MgHf2O5(001) surface (Cmcm), 15.5 Å film by r2SCAN+rVV10 => ionization potential (IP) 5.66 eV
Hf2SSe3 (P2_1/m), atomically thin sheet, 1 layer by r2SCAN+D3(BJ) => ionization potential (IP) 6.01 eV